Computed values

At the DFT (r2SCAN) level, zinc-blende MnN shows a heat of formation of -0.25 eV per atom.
At the vdW-DF2 level, Nb2GaC (No. 166) shows a heat of formation of -0.40 eV per atom.
According to PET-MAD-S 1.6 (machine-learned potential), Au2AlBSe4 (No. 82) has a heat of formation of -0.27 eV per atom.
According to PET-OMAD-S+D3(BJ) (machine-learned potential), Li3TaSSe3 (No. 160) (remark: doubtful: it relaxed to a cell whose proportions differ from the given one's by over 8%) has a heat of formation of -0.93 eV per atom.
According to vdW-DF3-opt2, Hg2Cd2S3Te (R3m) has a heat of formation of -0.38 eV per atom.
At the DFT (r2SCAN) level, Cu3Al2GaS6 (C2/m) shows a heat of formation of -0.74 eV per atom.
According to SOGGA, Sr3Sc4O9 (No. 146) (remark: doubtful: it includes the strain energy of another functional's geometry) has a heat of formation of -3.28 eV per atom.
At the DFT (r2SCAN) level, Ca2SnSeS2 (No. 5) shows a heat of formation of -1.73 eV per atom.
At the DFT (r2SCAN) level, Ti3Ir2ZnGa2Al (No. 38) shows a heat of formation of -0.67 eV per atom.
At the r2SCAN+rVV10 level, CaAuLiGe2 (No. 119) shows a heat of formation of -0.58 eV per atom.
When AuZn (Pm-3m) is measured, the formation enthalpy is -46.1 kJ/mol (298 K). According to PBEsol+D3(BJ), AuZn (Pmma) (remark: doubtful) has a heat of formation of -0.23 eV per atom.
According to DFT (PBEsol), OsSi4Sb4 (No. 1) has a heat of formation of 0.06 eV per atom.